DFT results

| compound | space group | system | theory | calculated gap between filled and empty levels [eV] |
|---|---|---|---|---|
| Cd4S5TeZn2 | Cm, monoclinic | neutral Te antisite on the Cd site (site 3 of 4), 24-atom cell | vdW-DF2 | 0.139 |